Calculated properties

We ran PET-OMat-S (machine-learned potential) on RuCd2 (I4/mcm) and found that its E<sub>f</sub> is 0.25 eV/atom.
When Ta3V3CN2 (P3m1) is calculated with PET-OMAD-S (machine-learned potential) (remark: without LO-TO splitting), the highest-frequency Γ mode without LO–TO splitting is 685 1/cm.
When RbNaZnO<sub>2</sub> (C2/c) is calculated with r²SCAN, the E<sub>f</sub> is -1.51 eV/atom.
When Mg<sub>3</sub>Zn<sub>2</sub>Se<sub>2</sub>Te<sub>3</sub> (Imm2) (at the lattice parameters of Cd<sub>3</sub>Zn<sub>2</sub>Se<sub>2</sub>Te<sub>3</sub>) is calculated with PBEsol, the lowest optical phonon frequency at Γ (imaginary shown as negative) is 35.33 1/cm.
We ran SevenNet-0+D3(BJ) (machine-learned potential) on Rb2LiSb (Cmcm) and found that its mean atomic volume is 38.3 Å3/atom.
We ran SG4 on InGa<sub>3</sub>As<sub>2</sub>SbP (Pm) and found that its E<sub>f</sub> is -0.15 eV/atom.
When CsRbN<sub>3</sub>I (P42<sub>1</sub>2) is calculated with r²SCAN, the effective mass of electrons is 0.73 m₀.
We ran HSE06 on LiZn<sub>2</sub>ScSe<sub>4</sub> (I-42m) (at the lattice parameters of LiZn<sub>2</sub>GaSe<sub>4</sub>) and found that its calculated lowest direct bandgap is 3.304 eV.
When Ba<sub>2</sub>SiS<sub>4</sub> (P2<sub>1</sub>/m) is calculated with AM05 (remark: doubtful: it includes the strain energy of another functional's geometry), the E<sub>f</sub> is -1.61 eV/atom.
We ran r²SCAN on HfZr<sub>2</sub>TiO<sub>8</sub> (P-42m) (+1% biaxial strain parallel to (100)) and found that its length of lattice vector c is 5.113 Å, its mass density is 6.762 g/cm3, its ⟨d<sub>NN</sub>⟩ is 1.998 Å, its shortest Zr–X distance (X in the first shell) is 2.088 Å, its longest Zr–neighbour distance in the first coordination sphere is 2.374 Å and its strain along the (100) plane normal is -0.712 %.
When CdGaAlSSe<sub>3</sub> (P1) is calculated with HSE06, the calculated lowest direct bandgap is 2.949 eV.
When HfMoS3Te (P3m1) is calculated with r²SCAN+rVV10, the mass density is 6.234 g/cm3, the ⟨d<sub>NN</sub>⟩ is 2.529 Å, the unit-cell parameter a is 3.513 Å, the length of lattice vector c is 12.41 Å and the average Mo-site bond length (3 nearest neighbors) is 2.424 Å.